{"compound": "trigonal SnPt3SSe7", "space_group": "P3m1", "system": "neutral V_{Pt} defect (site 3 of 3), 48 atoms per supercell, pure elements as reference", "method": "HSE06+D3(BJ)", "remark": "doubtful: it includes the strain energy of another functional's geometry", "E_form [eV]": 4.45}
{"compound": "Ta2Mo13", "space_group": "P-1", "system": "neutral Mo vacancy (site 4 of 7), 30-atom cell, Mo-rich", "method": "r²SCAN", "E_form [eV]": 3.61}
{"compound": "orthorhombic Zn7Se6Te", "space_group": "Imm2", "system": "neutral V_{Zn} defect (site 4 of 4), 28 atoms per supercell, pure elements as reference", "method": "PET-OMat-S+D3(BJ) (machine-learned potential)", "E_form [eV]": 3.01}
{"compound": "orthorhombic intermetallic RuRhAl12", "space_group": "Amm2", "system": "neutral Rh_{Ru} defect, 56 atoms per supercell, pure elements as reference", "method": "PET-MAD-S 1.6 (machine-learned potential)", "E_form [eV]": -0.12}
{"compound": "tetragonal intermetallic CoNi6Cu", "space_group": "P4/mmm", "system": "neutral Cu_{Ni} defect (next to 4 Co and 8 Ni), 32 atoms per supercell, pure elements as reference", "method": "r²SCAN+rVV10", "E_form [eV]": 0.32}
{"compound": "FePd7", "space_group": "Fm-3m", "system": "neutral Fe-on-Pd antisite (next to 12 Pd), 32-atom cell, Fe-rich", "method": "SevenNet-l3i5 (machine-learned potential)", "E_form [eV]": -0.69}
{"compound": "tetragonal BaPbCl4 (barium lead chloride)", "space_group": "P4/mmm", "system": "neutral V_{Cl} defect, 24 atoms per supercell, pure elements as reference", "method": "HSE06", "remark": "doubtful: it includes the strain energy of another functional's geometry", "E_form [eV]": 3.63}
{"compound": "monoclinic intermetallic Pd2Cu3", "space_group": "C2/m", "system": "neutral V_{Cu} defect (site 1 of 2), supercell size: 30 atoms, chemical potential limit: Cu-rich", "method": "HSE06", "remark": "doubtful: it includes the strain energy of another functional's geometry", "E_form [eV]": 1.22}
{"compound": "TiNi2CuAl2", "space_group": "Amm2", "system": "neutral B interstitial, 24-atom cell, from the pure elements", "method": "GGA-PBEsol", "E_form [eV]": 1.53}
{"compound": "orthorhombic RuPd5GeSi2", "space_group": "Amm2", "system": "neutral Ge_{Pd} defect (site 3 of 3), 36 atoms per supercell, pure elements as reference", "method": "r²SCAN", "E_form [eV]": 0.63}
{"compound": "trigonal Y3SeS2", "space_group": "P-3m1", "system": "neutral N_{i} defect, 24 atoms per supercell, pure elements as reference", "method": "LDA", "remark": "doubtful: it includes the strain energy of another functional's geometry", "E_form [eV]": -1.25}
{"compound": "monoclinic BiTeO4", "space_group": "Cc", "system": "neutral V_{O} defect (site 3 of 8), 24 atoms per supercell, pure elements as reference", "method": "r²SCAN", "E_form [eV]": 2.41}
{"compound": "orthorhombic intermetallic YHfNi2Al4", "space_group": "Amm2", "system": "neutral V_{Y} defect, 32 atoms per supercell, pure elements as reference", "method": "r²SCAN+rVV10", "E_form [eV]": 3.61}
{"compound": "rhombohedral ordered PbSnS0.5Se1.5", "space_group": "R-3m", "system": "neutral S_{Se} defect (next to 3 Pb and 3 Sn), 32 atoms per supercell, pure elements as reference", "method": "AM05", "remark": "doubtful: it includes the strain energy of another functional's geometry", "E_form [eV]": 0.17}
{"compound": "WMn2Si", "space_group": "P4/mmm", "system": "neutral Si vacancy, 32-atom cell, from the pure elements", "method": "OFR2", "remark": "doubtful: it includes the strain energy of another functional's geometry", "E_form [eV]": 3.97}
{"compound": "hexagonal intermetallic YCo3Ga2", "space_group": "P6/mmm", "system": "neutral Ga_{i} defect, 36 atoms per supercell, pure elements as reference", "method": "SevenNet-l3i5 (machine-learned potential)", "E_form [eV]": 0.96}
{"compound": "La2Cu3MnGe4", "space_group": "P-4m2", "system": "neutral La vacancy, 30-atom cell, from the pure elements", "method": "GGA-PBEsol", "E_form [eV]": 4.48}
{"compound": "Sr3Cu2Fe2As4", "space_group": "P-3m1", "system": "neutral Fe-on-Cu antisite, 33-atom cell, from the pure elements", "method": "r²SCAN", "remark": "doubtful: the run may have ended in a false, metastable or unconverged electronic or spin state", "E_form [eV]": 1.07}
{"compound": "tetragonal ordered CaPt2Sn0.5Si1.5", "space_group": "P-4m2", "system": "neutral V_{Si} defect (4-fold site), 30 atoms per supercell, pure elements as reference", "method": "GGA-PBEsol", "E_form [eV]": 0.78}
{"compound": "Cs2SrMgBi2", "space_group": "P-4m2", "system": "neutral Sr-on-Cs antisite, 24-atom cell, from the pure elements", "method": "PET-OMat-S (machine-learned potential)", "E_form [eV]": 0.14}
{"compound": "NiTa2S6", "system": "neutral S vacancy (next to 1 Ni and 2 Ta) in a sheet, 27-atom cell, from the pure elements", "method": "HSE06", "remark": "doubtful: it includes the strain energy of another functional's geometry", "E_form [eV]": 2.67}
{"compound": "Ir3PtGa4", "space_group": "P4/mmm", "system": "neutral Ga vacancy (14-fold site), 32-atom cell, from the pure elements", "method": "PET-OMAD-S (machine-learned potential)", "E_form [eV]": 1.70}
{"compound": "monoclinic intermetallic TiPt2CuAl2", "space_group": "P2/m", "system": "neutral Ti_{Pt} defect (13-fold site), 36 atoms per supercell, pure elements as reference", "method": "r²SCAN+SOC", "remark": "doubtful: it includes the strain energy of another functional's geometry", "E_form [eV]": 0.61}
{"compound": "YRh4Si2", "space_group": "P42/mnm", "system": "neutral Rh-on-Si antisite, 28-atom cell, from the pure elements", "method": "PET-OMAD-S (machine-learned potential)", "E_form [eV]": 2.71}